amorphous In-Ga-Zn oxide (In:Ga:Zn = 2:1:1), In atom (bonded to 5 O; 3.18 Å from the defect) at interstitial H (charge -1; as a hydroxyl; nearest metals Zn at 2.3 Å, In at 2.6 Å, In at 2.7 Å, In at 3.0 Å and In at 3.0 Å) | DFT (r2SCAN) (remark: not checked against measurements; a learned potential made the glass; it may ionize in a larger cell; metals trap two of the electrons, and in HSE06 such forms are almost never as stable as charge +1; without the cell's charged background, about 0.2 eV higher per unit of positive charge; with the core hole its sign may differ) | initial-state In 1s core-level binding energy shift relative to the In average in the defect-free film: 0.21 eV | ΔEB(In 1s, initial state) with respect to the same site in the defect-free cell: 0.05 eV
SiBr3* dissociation to SiBr2* + Br* at the (111) surface of molybdenum | r2SCAN+rVV10//rev-vdW-DF2 (remark: the same calculation in rev-vdW-DF2 missed its lab check) | energy barrier for the surface reaction from the adsorbed initial state: 0.19 eV
free-standing (100) slab of tetragonal (P42/nmc) ZrO2 with 8 cation layers, hkl for a 3.6 × 3.6 × 5.2 Å cell, 1 O_ads (peroxo) per 37 Å² cell per side | one-shot HSE06 on r2SCAN+rVV10 orbitals and geometries (remark: not checked against measurements; it may have no barrier to the lower form; only metastable; the k-mesh can miss a band edge) | mean electron affinity χ of the two faces, referenced to the bulk conduction band minimum: 1.88 eV
β-Si3N4(0001) with 6.0 NH2 and 6.0 NH per nm², reaction N-Hf(NMe2)3* + N2H4 → N-Hf(NMe2)2(NHNH2)* + HNMe2 (co-reactant's ligand exchange; following N-H* + Hf(NMe2)4 → N-Hf(NMe2)3* + HNMe2; the grafted Hf is bonded to one NH and one NH2 of the surface), 1.50 nm² cell | transition-state theory on RPBE//r2SCAN+rVV10 (remark: r2SCAN+rVV10 missed its lab check on barriers; a higher saddle may lie on the way) | log10(k/s⁻¹) from the adsorbed state at 100 °C: -4.5 | log10(k/s⁻¹) from the adsorbed state at 200 °C: -0.8 | log10(k/s⁻¹) from the adsorbed state at 300 °C: 1.6 | log10(k/s⁻¹) from the adsorbed state at 400 °C: 3.3
aqueous half-reaction [MoO(OH)(H2O)4]²⁺ + e⁻ ⇌ [Mo(OH)3(H2O)3]⁺ | ωB97M-V/C-PCM//B3LYP-D4 with no outer waters and a literature proton hydration energy (remark: the same calculation in ωB97M-V/SMD missed its lab check) | standard redox potential (vs. SHE): 0.79 V
gaseous Al(OH)3⁻, doublet, anion of: trihydroxoaluminium | ωB97X-D3(BJ) (remark: the ion is at best metastable) | distance from central Al to ligand O: 1.757 Å | smallest angle subtended at aluminum by two bonded oxygen atoms: 108 deg | maximum O-Al-O angle: 115 deg
amorphous InGaZnO_x (In/Ga/Zn molar ratio 5/1/3), O atom (bonded to 3 In at 2.12 to 2.18 Å), pristine, quenched model 1 | HSE06 on r2SCAN geometries (remark: such values missed their lab check; a learned potential made the glass) | ¹⁷O C_Q: 4.55 MHz
amorphous Al2O3 on amorphous InGaZn4O7, O atom (bonded to 1 H at 0.97 Å and 3 Al at 1.98 to 2.10 Å; bonded to the added H; 1.7 Å into the amorphous Al2O3 from the interface) at an O vacancy with added 2 H (charge +4; 0.1 Å into the amorphous InGaZn4O7 from the interface) in a stack | r2SCAN ΔSCF on HSE06 geometries (remark: atoms' shifts narrowly missed their lab check; one small model of the interface; includes a wider rearrangement of the stack; the passivant doesn't stay bonded at the defect; includes this model's interface dipole) | O 1s BE shift (reference: mean peak position inside the amorphous InGaZn4O7, defect absent): 3.37 eV
the reaction Me-amd* + O* → CH3NC(CH3)NCH2* + OH* on Rh(111), Me-amd: N,N'-dimethylacetamidinate | RPBE//rev-vdW-DF2 (remark: not checked against measurements) | ΔE_rxn (species adsorbed separately): 0.19 eV
beta-Ga2O3 (C2/m), Ni on Ga's site, charge 0, spin 1/2, on the Ga site with 6 O at a mean 2.00 Å, about C1 symmetry, nucleus: Ga with 4 O at 1.81 to 1.87 Å, 3.37 Å from the atom with the most spin | hybrid DFT (HSE06) (remark: the isotropic part lacks core polarization) | gallium-69 contact hyperfine constant: 9.28 MHz | anisotropic part (A∥ − a_iso)/2 of the ⁶⁹Ga hyperfine interaction: 1.83 MHz
gaseous Ga(NHMe)3, name: tris(methylamido)gallium | r2SCAN-D4//ωB97X-D3(BJ) (remark: not checked against measurements; the ion is at best metastable) | EA_ad: 0.01 eV | VDE (anion): 0.65 eV
gaseous (di-sec-butylamino)silane (SiH3(NsBu2)), C atom (bonded to 2 H and 2 C; one of 2 alike), isolated molecule | RPBE ΔSCF on r2SCAN+rVV10 geometries | C 1s ionization potential (IP, relative to vacuum, aligned to one experimental line): 290.21 eV | shift in C 1s core ionisation energy relative to carbon attached to 4 H in CH4 gas: -0.63 eV
α-quartz SiO2(0001) with a surface concentration of geminal silanols of 9.7 × 10¹⁴ cm⁻², ordered monolayer of the aminosilane C8H21NSi (O-H* + R-SiMe2(NMe2) → O-SiMe2R* + HNMe2, R = butyl) | BEEF-vdW on rev-vdW-DF2 geometries (remark: not checked against measurements; a small difference, which magnifies errors) | reaction energy ΔEr per molecule inserted into the monolayer (from 1.95 to 2.44 molecules/nm², negative if downhill): -0.7 eV | reaction energy ΔEr per molecule inserted into the monolayer (from 2.44 to 3.25 molecules/nm², negative if downhill): 1.4 eV
polar orthorhombic (Pca21) Hf0.5Zr0.5O2 with Ni on 9.38% of the cation sites and compensating vacancies on 4.69% of the O sites, stress-free, one quasi-random Zr15Hf14Ni3O61 cell, lowest unconstrained path found for polarization reversal in 32 formula units | DFT (LDA) (remark: not checked against measurements) | energy barrier for polarization reversal: 48.8 meV per formula unit
(2×1)-reconstructed Si0.5Ge0.5(100) surface with each dimer atom terminated by one hydrogen atom, etch step (*Si)Ge(OH)3 + H2O(g) → *SiH + Ge(OH)4(g) (H2O breaking the last Ge-Si back bond; once the site has reacted with 2 H2O), surface Ge with pre-reaction bonds to O of 1.78, 1.79 and 1.80 Å and to Si of 2.39 Å, of which the 2.39 Å one breaks, lateral cell area 1.22 nm² | r2SCAN+rVV10 (remark: one random arrangement of the alloy; the saddle covers only part of the step) | change in surface-normal dipole per cell at the TS vs. the pre-reaction surface (outward positive): 0.27 e Å | Hirshfeld partial charge on the reacting silicon in the transition state: -0.12 e | Hirshfeld partial charge on the reacting germanium in the transition state: 0.66 e | Hirshfeld partial charge on the reacting oxygen in the transition state: -0.13 e | Hirshfeld partial charge on the reacting hydrogen in the transition state: 0.14 e
the gas-phase dissociative electron attachment e⁻ + HfF2Cl → HfFCl + F⁻ | r2SCAN-D4//ωB97X-D3(BJ) (remark: not checked against measurements) | thermochemical onset at 0 K: 3.74 eV
gas-phase DEA channel MnH(CO)2 + e⁻ → MnH(CO)⁻ + CO | B2GP-PLYP-D3(BJ)//ωB97X-D3(BJ) (remark: not checked against measurements; a ground state's spin is unsure; spin-contaminated) | thermochemical onset at 0 K: 0.11 eV
indium arsenide, interstitial silicon, 1E20 defects/cc, defect charge +2, free-carrier scattering off | PBEsol (partly with r2SCAN force constants) + T-matrix and Boltzmann transport (remark: the same calculation in r2SCAN missed its lab check on dopants that give free carriers; the defect's scattering is probably a little low; the host's gap nearly or wholly closes in this functional) | mean phonon scattering rate at 0.5 THz due solely to defect-induced IFC changes: 0.028 ns⁻¹ | mean phonon scattering rate at 1 THz due solely to defect-induced IFC changes: 3.6 ns⁻¹ | mean phonon scattering rate at 1.5 THz due solely to defect-induced IFC changes: 65 ns⁻¹ | mean phonon scattering rate at 2 THz due solely to defect-induced IFC changes: 77 ns⁻¹
amorphous InGaZnO4 (cooled at 270 K/ps), O atom (neighbours Zn at 1.84 Å (which has 3 O), Zn at 1.94 Å (5 O), In at 2.03 Å (6 O)), defect-free, quenched sample 3, 1 eV broadening, energy scale calibrated to ZnO's measured peak | r2SCAN with half a core hole (remark: such values missed their lab check; a learned potential made the glass) | leading-edge position of the O K-edge XAS at σ_abs = 0.25 Mb: 531.38 eV | E_centroid (O K-edge XAS, 528–548 eV): 538.92 eV | O K-edge XAS peak position (1st of 3 peaks): 533.7 eV | O K-edge XAS peak position (peak 2 of 3): 537.3 eV | energy position of peak 3 of 3 in the O K-edge absorption spectrum: 541.1 eV
gas-phase reaction SnH2F2 → SnH2F + F | ωB97M-V//PBE0-D3(BJ) | bond dissociation enthalpy (BDE) at 298 K: 492.1 kJ/mol | reaction free energy at 298 K and 1 bar: 450 kJ/mol | reaction free energy at 500 K and 1 bar: 421 kJ/mol | reaction free energy at 700 K and 1 bar: 392 kJ/mol
amorphous InGaZnO_x (In/Ga/Zn molar ratio 10/1/1), In atom (bonded to 5 O at 2.03 to 2.29 Å), pristine, quenched model 2 | HSE06 on r2SCAN geometries (remark: such values missed their lab check, which had only other elements; a learned potential made the glass) | ¹¹⁵In C_Q: 242 MHz
Ag substituting for Al at the Σ5 (310)[001] symmetric tilt grain boundary in CsCl-type NiAl, one solute atom per 0.78 nm² | DFT (r2SCAN) (remark: not checked against measurements; the host has moments that may be an artifact) | change in ideal work of separation per segregant atom, Rice-Wang thermodynamic model, segregant at its most favourable site on either fracture surface (negative if embrittling): -0.47 eV | change in the Griffith work of interfacial separation due to the solute (most stable site on either fracture surface): -0.10 J/m² | surface segregation energy from a substitutional site in bulk NiAl, solute at its most stable site on either fracture surface (negative if bound): -1.17 eV
bare Cu(111) surface, ordered monolayer of the carboxylic acid C12H24O2 (R-COOH → RCOO* + ½ H2, R = undecyl), surface density 3.64 molecules per nm², 1 in each cell | optB88-vdW on rev-vdW-DF2 geometries (remark: this kind of calculation missed its lab check; such changes were mostly too negative; noisy by about 0.05 eV) | coating-induced work function change: -0.81 eV
surface step BH2OC(CH3)(CHC(CH3)(O))* → BHOC(CH3)(CHC(CH3)(O))* + H* on the Ir(111) surface | rev-vdW-DF2 (remark: the barrier may be far too high, as the path may not begin at the reactant's lowest pose; an earlier saddle may be higher) | length of the breaking B-H bond in the transition state: 2.05 Å | ν_imag of the transition state (magnitude, slab frozen): 323 cm^-1 | net adsorbate charge at the transition state from Bader analysis: -0.13 e | ZPVE correction to the forward barrier height: -0.04 eV